With r²SCAN on r²SCAN+rVV10 geometries, we obtain for intact adsorbed WCl6 on clean (111) surface of iridium (θ = 0.98 nm⁻²) (remark: at best metastable, as a reacted form is lower) a work function Φ of the adsorbate/substrate system of 5.93 eV.

Calculations on intact adsorbed PCl3 on bare Rh(111) (coverage 1.01 per nm²) with r²SCAN on r²SCAN+rVV10 geometries (remark: at best metastable, as a reacted form is lower) yield a work function Φ of the adsorbate/substrate system of 4.84 eV.

With r²SCAN on r²SCAN+rVV10 geometries, we obtain for intact adsorbed acetic acid on bare Pt(111) (coverage 0.94 per nm²) a work function Φ of the adsorbate/substrate system of 4.71 eV.

With r²SCAN on r²SCAN+rVV10 geometries, we obtain for intact adsorbed SiF2 on clean (110) surface of molybdenum (θ = 0.89 nm⁻²) a work function Φ of the adsorbate/substrate system of 5.01 eV.

With r²SCAN on r²SCAN+rVV10 geometries, we obtain for the adsorbed product of the step AlMe* → Al* + Me* (earlier: AlMe3 monomer dissociates at its bond to Me, then the fragment gives Me to the face) on clean (110) surface of tungsten (θ = 0.88 nm⁻²) (remark: the product may have lower forms) a work function Φ of the adsorbate/substrate system of 3.93 eV.

Calculations on the adsorbed product of the step Ni(CO)4 → Ni(CO)3* + CO* on clean (111) surface of copper (θ = 1.14 nm⁻²) with r²SCAN on r²SCAN+rVV10 geometries (remark: the product may have lower forms) yield a work function Φ of the adsorbate/substrate system of 5.21 eV.

With r²SCAN on r²SCAN+rVV10 geometries, we obtain for reacted SiMe3(NMe2) (split into C5H14NSi (on Ti) and H (on Ti)) on clean (0001) surface of titanium (θ = 0.84 nm⁻²) (remark: other products may be lower) a work function Φ of the adsorbate/substrate system of 3.40 eV.

With r²SCAN on r²SCAN+rVV10 geometries, we obtain for intact adsorbed AlMeCl2 on clean TiN(100) (θ = 0.86 nm⁻²) a work function Φ of the adsorbate/substrate system of 3.42 eV.

With r²SCAN on r²SCAN+rVV10 geometries, we obtain for intact adsorbed AlMeCl2 on pristine CoSi2(111) terminated by a complete Si–Co–Si triple layer (θ = 0.91 nm⁻²) (remark: at best metastable, as a reacted form is lower) a work function Φ of the adsorbate/substrate system of 4.99 eV.

With r²SCAN on r²SCAN+rVV10 geometries, we obtain for intact adsorbed CF on Ru(0001)-(2×2) with 0.25 ML of O in hcp sites (θ = 0.99 nm⁻²) (remark: at best metastable, as a reacted form is lower) a work function Φ of the adsorbate/substrate system of 5.41 eV.

Calculations on reacted H2 (split into 2 × H (on Pd)) on bare Pd(111) (coverage 0.95 per nm²) with r²SCAN on r²SCAN+rVV10 geometries (remark: other products may be lower) yield a work function Φ of the adsorbate/substrate system of 5.31 eV.